Computed values

Mg3Zn5S5Se3 in P3m1, neutral F interstitial, 48-atom cell by r2SCAN → maximum host-atom displacement 0.346 Å
CaNi4Sn2 in I4/mcm, (101) surface, 8.1 Å film by r2SCAN → specific surface energy 1.37 J m-2
AsGa4NP2 in Cm, Te substituting for P (Te(P)) (site 2 of 2), on 1 of 8 sublattice sites by rev-vdW-DF2 (remark: doubtful: it includes the strain energy of another functional's geometry) → substitutional energy 1.02 eV
Al5Rh4Ru in P4/mmm, (110) facet, 8.4-Å-thick slab by BEEF-vdW → DOS within ~0.2 eV of E_F 0.529 states/eV per atom